DFT results

single Hf adatom on suspended monolayer 1H (trigonal prismatic) MoS₂ with one Mo site occupied by Nb | RPBE on r2SCAN+rVV10 geometries (remark: the same calculation in r2SCAN+rVV10 missed its lab check; a lower state that displaces an atom of the sheet isn't counted) | binding energy (at its deepest site, against the free atom, positive if bound) 3.58 eV | energy relative to an adatom on the pristine sheet (at its deepest site) -1.64 eV
Cu substituting for Al at the metastable form of the coincidence interface of RuAl(110) with O-terminated α-quartz SiO2(0001), one solute atom per 1.26 nm², matched at 10:6 surface cells, rotated by 0°, SiO2 strained by 1.1% and -1% | RPBE (remark: the same calculation in r2SCAN missed its lab check; an idealized interface, with no sites tried inside the SiO2; the partner has distorted; the clean interface may be only metastable; the host has moments that may be an artifact; the interface was relaxed in a higher electronic state; the conductor would break within itself first; the fracture surfaces are metastable; the bare oxygen-rich face may have a lower form) | Rice-Wang change in the work of separation per solute atom (negative if embrittling) (solute on the RuAl fracture surface) -0.52 eV
CuAl₂ [I4/mcm], Hᵢ diffusion, at the highest saddle for diffusion along [001], H next to 4 Al | DFT-r2SCAN | shortest H-Al distance 1.91 Å | distance of H from the nearest ideal Al site 1.81 Å | length of H's hop 1.63 Å
gas-phase reaction Rh(CH2CHCH2)(CO)2 → Rh(CH2CHCH2)(CO) + CO | r2SCAN-D4//PBE0-D3(BJ) (remark: not checked against measurements) | reaction enthalpy at 298 K 212.8 kJ/mol
the gas-phase reaction SiH2Br2 → SiHBr2 + H | ωB97M(2)//PBE0-D3(BJ) | bond dissociation enthalpy at 298 K 377.6 kJ/mol
one Zn atom on free-standing graphene with a divacancy whose 4 rim atoms each carry one H | r2SCAN+rVV10 (remark: not checked against measurements) | barrier to pass through the sheet from where it lands 2.53 eV
gas-phase DI channel e⁻ + (CF₃)₂CHOH → 2e⁻ + (CF₃)₂COH⁺ + H, parent molecule: hexafluoroisopropanol | PBE0-D3(BJ)//ωB97X-D3(BJ) | thermochemical threshold energy at 0 K 12.65 eV
iodine transfer from adsorbed SiI₂N(C(CH₃)(NCH₃))(CH₃) to the Si-terminated (111) face of CoSi₂ (forming SiIN(C(CH₃)(NCH₃))(CH₃)* + I*) | harmonic transition-state theory on r2SCAN+rVV10//rev-vdW-DF2 (remark: the same calculation in rev-vdW-DF2 missed its lab check on barriers) | log10 of the forward rate constant in s⁻¹ (200 °C) 11.0 | log10 of the forward rate constant in s⁻¹ (300 °C) 11.3 | log10 of the forward rate constant in s⁻¹ (400 °C) 11.5 | log10 of the backward rate constant in s⁻¹ (300 °C, per site at unit coverages) 6.2
the aqueous cleavage of the Zr-N bond of ZrF3-NHZr(OH)3 (a cluster model of the oxidised surface of a nitride of Zr) by HF2⁻, 3 further explicit waters, etchant at 1 mol/L, a path on which the metal first binds the new group | LC-ωPBE-D3(BJ)/SMD//B3LYP-D4 (remark: this method missed its lab check; includes the metal's uptake of water; the metal may hold too few waters; forms with a further bridge, which can be much lower, were left out) | Gibbs energy of the reactant complex relative to the separated reactants (25 °C) -142.6 kJ/mol | Gibbs energy of the first transition state relative to the separated reactants (Zr-F forms, 25 °C) -126.7 kJ/mol | Gibbs energy of the first intermediate relative to the separated reactants (with the bond whole and a new group other than water on the metal, 25 °C) -204.6 kJ/mol | Gibbs energy of the second transition state relative to the separated reactants (Zr-F forms, 25 °C) -160.1 kJ/mol | Gibbs energy of the second intermediate relative to the separated reactants (with the bond whole and a new group other than water on the metal, 25 °C) -239.7 kJ/mol | Gibbs energy of the third transition state relative to the separated reactants (Zr-N breaks, 25 °C) -155.5 kJ/mol
the gas-phase dissociative electron attachment e⁻ + RhH(CO) → RhH⁻ + CO | B2GP-PLYP-D3(BJ)//ωB97X-D3(BJ) (remark: not checked against measurements; spin-contaminated) | thermochemical threshold energy at 0 K 1.69 eV
InGaZnO₄ [P2/m], pair made of a Ga antisite on the Zn site and N at the O position, Ga and Zn ordered in rows, charge +1, spin 1/2, on the O site with 2 Ga and 2 Zn at a mean 2.03 Å, about Cs symmetry, nucleus: Ga with 3 O at 1.86 to 1.91 Å and 1 N at 1.93 Å, part of the defect, 1.93 Å from the atom with the most spin | r2SCAN on HSE06 geometries (remark: the isotropic part lacks core polarization; in a test radical the isotropic part was over 25% off the all-electron value) | isotropic ⁶⁹Ga hyperfine coupling a -125 MHz | axial ⁶⁹Ga hyperfine coupling b (A∥ = a + 2b) 1.81 MHz
free pair of neutral sodium atoms, lowest electronic state found, relative to the separate atoms | scalar-relativistic MP2 (remark: not checked against measurements) | interaction energy (2.4 Å apart) -0.164 eV | interaction energy (2.6 Å apart) -0.373 eV
Si(111) with a monolayer of H (one on each outermost Si atom), etch step (*Si)SiHCl2 → *SiH + SiCl2(g) (SiCl2 leaving), 1.15 nm² cell | transition-state theory on r2SCAN+rVV10 (remark: this method missed its lab check on barriers) | log10 of the rate constant of crossing the barrier in s⁻¹ (25 °C) -19.4 | log10 of the rate constant of crossing the barrier in s⁻¹ (250 °C) -5.5 | log10 of the rate constant of crossing the barrier in s⁻¹ (600 °C) 1.9
amorphous GaZnO_x (Ga/Zn = 2/1), 17 O atoms (those within 4 Å of the defect) at an O vacancy holding one H (charge -1; as H on metal; the missing O was bonded to 3 Ga; nearest metals Ga at 1.4 Å, Ga at 1.6 Å, Ga at 2.2 Å, Ga at 3.4 Å and Zn at 3.4 Å) | DFT-r2SCAN (remark: not checked against measurements; a learned potential made the glass; metals trap two of the electrons, and in HSE06 such forms are almost never as stable as charge +1; without the cell's charged background, about 0.2 eV higher per unit of positive charge) | mean initial-state O 1s binding-energy shift (relative to the same atoms without the defect) -0.25 eV
amorphous oxide with a metal composition of In:Ga:Zn = 1:1:4, In atom (neighbours O at 2.08, 2.10, 2.14, 2.18 and 2.41 Å; nearest metal Zn at 3.23 Å; 2.12 Å from the defect) at an O vacancy (charge +2; the missing O was bonded to 1 In, 1 Ga and 1 Zn; nearest metals Ga at 1.9 Å, In at 2.1 Å, Zn at 2.3 Å, Zn at 3.2 Å and Zn at 3.3 Å) | HSE06 ΔSCF on r2SCAN geometries (remark: not checked against measurements; a learned potential made the glass; includes a lasting rearrangement of the glass; without the cell's charged background, about 0.2 eV higher per unit of positive charge) | core-level In 3d binding-energy shift (relative to its element's mean in the defect-free film) 0.55 eV
dissociation of an isolated C₂F₂ molecule into C₂F and F⁻ upon capture of a free electron, parent molecule: difluoroacetylene | r2SCAN-D4//ωB97X-D3(BJ) (remark: not checked against measurements) | thermochemical threshold energy at 0 K 1.92 eV
amorphous InGaO_x (In/Ga = 1/1), O atom (bonded to 2 In and 2 Ga; 2.88 Å from the defect) at an O vacancy (charge 0; the missing O was bonded to 3 In; nearest metals In at 1.7 Å, In at 1.9 Å, In at 2.6 Å, Ga at 3.4 Å and Ga at 3.5 Å) | DFT-r2SCAN (remark: not checked against measurements; a learned potential made the glass; with the core hole its sign may differ) | initial-state O 1s binding-energy shift (relative to its element's mean in the defect-free film) 0.73 eV | initial-state O 1s binding-energy shift (relative to the same atom without the defect) -0.02 eV
2H-WS₂ [P6₃/mmc], H in an interstitial position, 2H polytype, at the measured lattice, charge -1, Cs symmetry, local vibrational mode: the 2nd highest of 4, a bend or wag of H across its bond to S | DFT-PBEsol | harmonic wavenumber 721 cm-1
amorphous In-Ga-Zn oxide (In:Ga:Zn = 1:1:2), Zn atom (bonded to 4 O; 2.83 Å from the defect) at interstitial H (charge +1; as a hydroxyl; nearest metals Ga at 2.4 Å, Zn at 2.6 Å, Zn at 2.8 Å, Ga at 2.8 Å and In at 3.0 Å) | LAK on r2SCAN geometries (remark: such values missed their lab check; a learned potential made the glass) | quadrupole coupling C_Q of ⁶⁷Zn 20.0 MHz
amorphous Si3N4 with 4.3 NH2 and 4.3 NH per nm², reaction MoCl5 → MoCl5* (in which the surface's Si-N bond parts), 1.16 nm² cell | HSE06-D3(BJ)//r2SCAN+rVV10 (remark: not checked against measurements; its edge-sharing tetrahedra may be unusually reactive; one patch of a glass that a learned potential made; the slab has a lower form) | reaction energy (from the separated reactants to the adsorbed products) -1.82 eV
Fe:HfO₂ in the antipolar Pbca phase, 6.25 cation% Fe, with compensating V_O on 1.56% of O sites, stress-free, one quasi-random Hf30Fe2O63 cell | HSE06 on r2SCAN+rVV10 geometries (remark: not checked against measurements) | calculated band gap (counting any defect levels) 3.74 eV
water attack on cluster-modeled SiGe (GeH(SiH₃)(OH)-SiH₃) with Ge-Si bond rupture in aqueous solution, 3 further explicit waters, in pure water, a second alternative to the lowest path found, direct path with no adduct | ωB97M-V/SMD//B3LYP-D4 (remark: this method missed its lab check; ωB97M-V's barriers for Ge and SiGe are far above those from measured etch rates) | Gibbs energy barrier at 25 °C (largest rise from the reactants or any minimum reached first) 169.0 kJ/mol
SrAg₅ [P6/mmm], r2SCAN structure | LAK | mean Fermi velocity 10.2 ×10⁵ m/s
H2S adsorbed on bare TaC(100), coverage 0.78 per nm², intact | r2SCAN+rVV10 | net Bader charge on the adsorbate 0.03 e | work function change on adsorption -0.34 eV
Ca adatom on a free-standing 1H-WS₂ monolayer with two neighbouring V_S2 column vacancies, top and bottom S missing in each, where it lands | r2SCAN+rVV10 | Bader charge of Ca 1.47 e | Hirshfeld moment of Ca 0.00 μB | net spin moment 0 μB | shortest Ca-S distance 2.82 Å | shortest Ca-W distance 3.08 Å
gas-phase dissociative ionization e⁻ + TiCl(OMe) → TiCl⁺ + OCH3 + 2 e⁻ | B2GP-PLYP-D3(BJ)//ωB97X-D3(BJ) (remark: not checked against measurements) | thermochemical threshold energy at 0 K 11.91 eV
gas-phase dissociation TiMe4 → TiMe3 + CH3 | r2SCAN-D4//ωB97X-D3(BJ) (remark: not checked against measurements) | bond dissociation energy at 0 K 2.68 eV
4H-SiC, pair made of N at the C position and N in an interstitial position, 4H polytype, charge 0, Cs symmetry, atom: one of the defect's two N, with 1 N and 2 Si as neighbours | DFT-r2SCAN | on-site force constant (stiffest axis, with all other atoms held) 45.0 eV/Å² | on-site force constant (middle axis, with all other atoms held) 43.2 eV/Å² | on-site force constant (softest axis, with all other atoms held) 4.39 eV/Å²
gas-phase dissociative ionization e⁻ + Al(MeCp)Me → Al(MeCp) + CH3⁺ + 2 e⁻ | r2SCAN-D4//ωB97X-D3(BJ) (remark: not checked against measurements) | thermochemical threshold energy at 0 K 11.30 eV
an isolated pair of neutral He and I atoms, lowest electronic state found, spin-unrestricted | scalar-relativistic r2SCAN | expectation value of S² (0.35 Å apart) 0.75 | expectation value of S² (0.4 Å apart) 0.75 | expectation value of S² (0.45 Å apart) 0.75 | expectation value of S² (0.5 Å apart) 0.75 | expectation value of S² (0.6 Å apart) 0.75 | expectation value of S² (0.7 Å apart) 0.75
*CH₃C(C)CH₃ → *CH₃C(C)CH₂ + *H over Ru(10-11) | harmonic transition-state theory on optB88-vdW//rev-vdW-DF2 (remark: the same calculation in rev-vdW-DF2 missed its lab check on barriers) | log10 of the forward rate constant in s⁻¹ (200 °C) 9.4 | log10 of the forward rate constant in s⁻¹ (300 °C) 9.9 | log10 of the forward rate constant in s⁻¹ (400 °C) 10.3 | log10 of the backward rate constant in s⁻¹ (300 °C, per site at unit coverages) 6.5
amorphous InGaO_x (In/Ga = 2/1), In atom (bonded to 5 O; 3.28 Å from the defect) at an O vacancy (charge +2; the missing O was bonded to 1 In and 2 Ga; nearest metals Ga at 2.1 Å, In at 2.4 Å, Ga at 2.6 Å, In at 3.3 Å and In at 3.3 Å) | DFT-r2SCAN (remark: not checked against measurements; a learned potential made the glass; without the cell's charged background, about 0.2 eV higher per unit of positive charge; with the core hole its sign may differ) | initial-state In 1s binding-energy shift (relative to its element's mean in the defect-free film) -0.22 eV | initial-state In 1s binding-energy shift (relative to the same atom without the defect) 0.06 eV